DFT results

crystal	space group	system	method	nearest-neighbour Pt–O distance, charge state +2 [Å]	magnitude of the Pt displacement from its lattice site for defect charge +2 [Å]	nearest-neighbour Pt–O distance, charge state 0 [Å]	magnitude of the Pt displacement from its lattice site for defect charge 0 [Å]	nearest-neighbour Pt–O distance, charge state -1 [Å]	magnitude of the Pt displacement from its lattice site for defect charge -1 [Å]
ordered Hf0.5Zr0.5O2	Cmmm	Pt incorporated on the Zr sublattice	DD-RSH-CAM	1.96	0.06	2.02	0.01	2.05	0.00